{"formula": "Ga-P bond breaking by HF(aq) in GaP modeled as a Ga(OH)2(H2O)-PH2 cluster", "case": "microsolvated with 1 extra explicit H₂O, c(etchant) = 1 mol L⁻¹, new group adds to the metal first", "xc": "ωB97M-V/SMD//B3LYP-D4", "remark": "this method missed its lab check; includes the metal's uptake of water; the metal may hold too few waters", "ΔEel of INT2 vs. separated reactants (scissile bond intact, new non-aqua ligand on the metal) [kJ mol⁻¹]": -57.3}